DFT results

| Formula | Symmetry | Case | Method | Result |
|---|---|---|---|---|
| Mg3V2O8 | Cmce, #64 | P_O defect (site 1 of 3), 1 in 16 | DFT-r2SCAN | total magnetic moment per cell 1 Bohr magnetons; largest single-site spin moment (m_max) 0.407 Bohr magnetons |
| Ru4NiGe5 | C2/m, #12 | - | DFT-PBEsol | formation energy per atom -0.21 eV per atom |
| V2WSi2 | P4/mbm, #127 | (100) surface, 19.3 Å film | DFT-PBEsol | density of states within about 0.2 eV of the Fermi energy 0.793 states/eV per atom |
| FeIrB | Fdd2, #43 | - | DFT-HSE06 | calculated VBM–CBM gap 0.00 eV |